| formula | symmetry | theory | volume [Å³ per atom] |
|---|---|---|---|
| BaCdSn2Te4 | P2/m | r²SCAN+SOC | 34 |